DFT results

| formula | symmetry | system | method | remark | result |
|---|---|---|---|---|---|
| tetragonal Li2PbSnTe4 | #82 | - | PBEsol | - | C11 22.73 GPa; C12 18.09 GPa; C13 18.47 GPa; C33 28.35 GPa; C44 -10.78 GPa |
| cubic RuCuAl | #216 | - | PBE | - | C11 133.7 GPa; C12 121.6 GPa; C44 -2.08 GPa |
| FeSi-type RuSi | #198 | - | PBE | doubtful | C11 294.1 GPa; C12 164.8 GPa; Poisson's ratio (Hill) 0.292; longitudinal wave speed c_L in a polycrystal 6.506 km s⁻¹ |
| SnBr2 | P-3m1 | on the lattice of NiBr2 | rev-vdW-DF2 | - | C11 105.8 GPa; C12 52.89 GPa; C13 97.40 GPa; C33 166.8 GPa; C44 60.51 GPa |
| rhombohedral Co3Au3Sn2 | #160 | - | PET-OMat-S (machine-learned potential) | - | C11 118.2 GPa; C12 104.9 GPa; C13 81.49 GPa; C33 104.7 GPa; C44 19.88 GPa |
| trigonal CuAg2AuSn2 | #164 | - | PET-OMat-S (machine-learned potential) | - | C11 81.44 GPa; C12 87.63 GPa; C13 59.43 GPa; C33 71.39 GPa; C44 -0.38 GPa |
| trigonal WNb2CrN4 | #164 | - | SevenNet-0 (machine-learned potential) | not the ground state | C11 356.7 GPa; C12 310.0 GPa; C13 197.1 GPa; C33 494.2 GPa; C44 -65.27 GPa |
| Zn6AlBi | R-3m | - | PET-MAD-S 1.6 (machine-learned potential) | - | C11 96.74 GPa; C12 73.32 GPa; C13 41.06 GPa; C33 105.8 GPa; C44 -4.90 GPa |
| cubic Na2O | #224 | - | LDA | - | C11 30.98 GPa; C12 39.60 GPa; C44 14.47 GPa |
| tetragonal V2CoAu | #123 | - | MACE-MPA-0 (machine-learned potential) | - | C11 186.8 GPa; C12 210.1 GPa; C13 135.2 GPa; C33 203.3 GPa; C44 59.94 GPa |
| cubic CuRuRhNi | #216 | - | PET-OMat-S (machine-learned potential) | - | C11 144.2 GPa; C12 240.2 GPa; C44 105.5 GPa |
| trigonal Al2Re | #164 | - | SevenNet-l3i5 (machine-learned potential) | - | C11 317.9 GPa; C12 251.1 GPa; C13 146.4 GPa; C33 472.5 GPa; C44 42.00 GPa |
| trigonal In2AlN2As | #156 | - | PET-OMat-S (machine-learned potential) | doubtful: the cell is unstable against strain in DFT | C11 134.7 GPa; C12 69.51 GPa; C13 26.12 GPa; C33 93.40 GPa; C44 -20.79 GPa |
| tetragonal ordered Hf0.5Zr0.5O2 | #115 | - | PBE | - | C11 350.6 GPa; C12 220.6 GPa; C13 55.07 GPa; C33 264.1 GPa; VRH shear modulus G 48.27 GPa |
| trigonal Mo2PtCo | #156 | - | MACE-MPA-0 (machine-learned potential) | - | C11 235.0 GPa; C12 238.6 GPa; C13 150.2 GPa; C33 350.9 GPa; C44 -30.17 GPa |
| rhombohedral SbVC2 | #160 | - | LDA | doubtful: the cell is unstable against strain in DFT | C11 230.5 GPa; C12 96.36 GPa; C13 8.20 GPa; C33 30.93 GPa; C44 -10.62 GPa |